DFT results

Task: estimate the r²SCAN result for Ti substituting for W at the coincidence interface of tetragonal WSi2(110) with Ti-terminated TiN(111) (one solute atom per 0.71 nm², matched at 4:9 surface cells, rotated by 0.2°, TiN strained by 1.2% and 0.4%) (remark: not checked against measurements; an idealized interface, with no sites tried inside the TiN; the conductor would break within itself first).
Answer: fracture-surface segregation energy of a substitutional solute relative to bulk WSi2, solute on the WSi2 side (negative if bound) -0.67 eV